According to transition-state theory on rev-vdW-DF2//r²SCAN+rVV10, the reaction HfCp(OMe)3 → Hf(C5H5)(OMe)2* + OMe* (HfCp(OMe)3 = (cyclopentadienyl)trimethoxohafnium) at a full inhibitor layer of (dimethylamino)trimethylsilane (bound by SiMe3(NMe2) → SiC5H14N* + ½ H2; 1.9 per nm²) on clean Ru(0001) (lateral cell area 1.57 nm², under 10 Pa of gas) (remark: not checked against measurements; from a constrained structure, not a true saddle; the inhibitors move aside, over an unknown barrier; with estimated vibrations) has a base-10 logarithm of the unimolecular rate constant from the adsorbed state in s⁻¹ at 250 °C of 7.1.